Computed values

BaGe3 (10-11) surface in No. 194, 3.8 Å thick by SevenNet-l3i5 (machine-learned potential) => E_surf 0.2 J/m2
α-cristobalite-like CO2 in P41212, (100) surface, 8.2 Å film by LAK (remark: doubtful: it includes the strain energy of another functional's geometry) => E_surf -0.4 J/m2
TiMoSi2 (100) surface in No. 31, 7.9 Å thick by r²SCAN (remark: doubtful: it includes the strain energy of another functional's geometry) => E_surf 2.0 J/m2
FeCoB2 (100) surface in No. 31, 6.0 Å thick by PET-OMat-S (machine-learned potential) => E_surf 3.0 J/m2
PtNiSi2 (110) surface in No. 99, 4.6 Å thick by WC (remark: doubtful: it includes the strain energy of another functional's geometry) => E_surf 1.1 J/m2
ordered Bi2S1.5Te1.5 (010) surface in No. 8, 4.2 Å thick by GGA-PBEsol => E_surf 0.3 J/m2
FeCo4 (100) surface in No. 12, 10.7 Å thick by MEAM (force field) => E_surf 2.1 J/m2
Rb2PtS2 in Immm, (100) surface, 7.4 Å film by DFT-LDA (remark: doubtful: it includes the strain energy of another functional's geometry) => E_surf 1.0 J/m2
2H-CuGaO2 in P63/mmc, (11-20) surface, 7.6 Å film by PET-OMAD-S (machine-learned potential) => E_surf 1.1 J/m2
alpha-zirconium monosilicide (010) surface in No. 62, 5.7 Å thick by PET-OMAD-S (machine-learned potential) => E_surf 2.0 J/m2
Ti3O2 (10-11) surface in No. 167, 4.2 Å thick by r²SCAN (remark: doubtful: it includes the strain energy of another functional's geometry) => E_surf 1.8 J/m2
Zn2Ti3O8 (0001) surface in No. 166, 4.7 Å thick by DFT-LDA (remark: doubtful: it includes the strain energy of another functional's geometry) => E_surf 0.5 J/m2
PtNiGe2 (100) surface in No. 31, 3.6 Å thick by GGA-PBEsol => E_surf 1.2 J/m2
PtPdGeSi (001) surface in No. 11, 12.2 Å thick by r²SCAN (remark: doubtful: it includes the strain energy of another functional's geometry) => E_surf 1.1 J/m2
Li2GeO3 in Cmc21, (100) surface, 9.6 Å film by PBE+D3 (remark: doubtful: it includes the strain energy of another functional's geometry) => E_surf 0.9 J/m2
Hf2V2CN3 (010) surface in No. 12, 7.7 Å thick by GGA-PBEsol => E_surf 2.8 J/m2